First-principles data

Within anisotropic Eliashberg theory in r2SCAN, Ti2SiN [P63/mmc] is found to have an anisotropic Eliashberg Tc (r2SCAN) of 0.0 K.